First-principles data

RPBE at r2SCAN's lattice predicts that a beryllium atom occupying a gallium lattice site in wurtzite gallium nitride (P6$_{3}$mc, hexagonal) (charge -1, C3v symmetry, local vibrational mode: the highest of 2, 2-fold degenerate, in a phonon gap) (remark: its lab check passed, but had no case like this) has a harmonic wavenumber of 466 cm-1.

PBEsol ΔSCF on r2SCAN+rVV10 geometries predicts that a Ti atom (in Cl3Ti; bonded to 3 Cl, and to O of the surface) of the adsorbed product of the step O-H* + TiCl4 → O-TiCl3* + HCl on OH-terminated amorphous Al$_{2}$O$_{3}$ (7.2 OH nm⁻²) (surface coverage 0.90 nm⁻²) (remark: not checked against measurements; one small patch, and a learned potential made the glass; the surface is metastable, as it has a lower form; the product may have lower forms; less sure, as electrons probably drifted into a level that the hole pulls down; less sure for a transition metal in a compound) has a shift in Ti 2p3/2 core ionisation energy relative to titanium attached to 4 Cl in TiCl$_{4}$ gas of -2.11 eV.

r2SCAN gives an O atom (bonded to 4 In; 3.09 Å from the defect) at an O vacancy (charge 0; the missing O was bonded to 3 In and 1 Ga; nearest metals In at 1.8 Å, In at 2.0 Å, Ga at 2.1 Å, In at 2.7 Å and Ga at 3.7 Å) in indium gallium oxide (amorphous, 3 In per 1 Ga) (remark: such values missed their lab check; a learned potential made the glass; it may ionize in a larger cell) a nuclear quadrupole coupling constant C_Q of ¹⁷O of -2.72 MHz and a η (EFG) of 0.22.

r2SCAN+rVV10 gives the etch step (*O)SiF3 + ClF3(g) → *OClF2 + SiF4(g) (ClF3 breaking the last Si-O back bond; once the site has reacted with 2 HF) on α-cristobalite SiO$_{2}$(101) surface with 4.9 single silanols/nm² (cell area 1.63 nm²) (remark: the saddle covers only a later part of the step) a ΔZPE‡ (relative to the adsorbed state) of 0.00 eV and a zero-point energy difference, transition state minus isolated reactants of 0.03 eV.

transition-state theory on HSE06-D3(BJ)//r2SCAN+rVV10 predicts that the etch step (*Ge)2(*GeF)GeF + H2O(g) → (*Ge)2(*GeF)Ge(OH) + HF(g) (H2O replacing F) on Ge(100)-(2×1), with one F on each dimer atom (1.28 nm² cell) (remark: r2SCAN+rVV10 missed its lab check on barriers) has a log10(r/s⁻¹) for barrier crossing per vacant site from the gas at 1 Torr and 25 °C of -0.8, a log10(r/s⁻¹) for barrier crossing per vacant site from the gas at 1 Torr and 250 °C of 0.3, a log10(r/s⁻¹) for barrier crossing per vacant site from the gas at 1 Torr and 600 °C of 1.0, a log10 of the rate constant in s⁻¹ for reaction from the adsorbed state at 25 °C of -0.2, a log10 of the rate constant in s⁻¹ for reaction from the adsorbed state at 250 °C of 5.0 and a log10 of the rate constant in s⁻¹ for reaction from the adsorbed state at 600 °C of 7.6.

r2SCAN gives a Zn atom (bonded to 4 O; 3.40 Å from the defect) at an O vacancy (charge +2; the missing O was bonded to 3 Ga; nearest metals Ga at 2.2 Å, Ga at 2.3 Å, Ga at 2.4 Å, Ga at 2.9 Å and Ga at 3.3 Å) in gallium zinc oxide (amorphous, 5 Ga per 1 Zn) (remark: such values missed their lab check; a learned potential made the glass) a nuclear quadrupole coupling constant C_Q of ⁶⁷Zn of -10.8 MHz and a η (EFG) of 0.52.

r2SCAN on r2SCAN+rVV10 geometries predicts that intact adsorbed BuPO3H2 on clean Mo(110) surface (surface coverage 0.65 nm⁻²) has a work function after adsorption of 3.85 eV.

r2SCAN gives an O atom (bonded to 2 In, 1 Ga and 1 Zn; 3.08 Å from the defect) at an O vacancy (charge 0; the missing O was bonded to 1 In, 1 Ga and 2 Zn; nearest metals Ga at 1.5 Å, Zn at 1.7 Å, Zn at 2.1 Å, In at 2.4 Å and Zn at 3.4 Å) in amorphous mixed oxide of indium, gallium and zinc in the atomic proportions 4:2:3 (remark: such values missed their lab check; a learned potential made the glass; the sign means little, as η is near 1) a nuclear quadrupole coupling constant C_Q of ¹⁷O of 2.26 MHz and a η (EFG) of 0.90.